Calculated properties

[r2SCAN on r2SCAN+rVV10 geometries] pristine Mo(110), surface Mo atom (bonded to 10 Mo, and to O of the adsorbate; 0.1 Å above the adsorbate-free surface's top heavy atom) beside intact adsorbed MeOH, adsorbate coverage of 0.89 per nm² (remark: at best metastable, as a reacted form is lower): Bader charge of Mo (ground state) = 0.19 e, Bader charge of Mo (with the core hole, counting its charge) = -0.24 e
[r2SCAN] TaSi2 (space group P6222, #180), molybdenum diffusion by exchange with a vacancy, substituting for Ta, as a complex with a vacant Ta site: Bader charge of Mo (in the lowest state) = 0.24 e, magnetic moment of Mo (in the lowest state) = 0.0 μB, relaxation volume (in the lowest state) = -7.8 Å³, shortest Mo-Si distance (in the lowest state) = 2.56 Å, shortest Mo-Ta distance (in the lowest state) = 3.22 Å
[r2SCAN] molybdenite (MoS2) (space group P63/mmc, #194), sulfur-site nitrogen neighboring sulfur-site phosphorus, 2H stacking, cell parameters taken from experiment, defect charge 0: Bader charge of Mo (mean over 3 atoms 1.9 Å from the defect's centre) = 1.33 e, Bader charge of S (mean over 6 atoms 3.4 Å from the defect's centre) = -0.64 e, Bader charge of S (mean over 5 atoms 3.7 Å from the defect's centre) = -0.64 e, Bader charge of Mo (mean over 5 atoms 4.9 Å from the defect's centre) = 1.24 e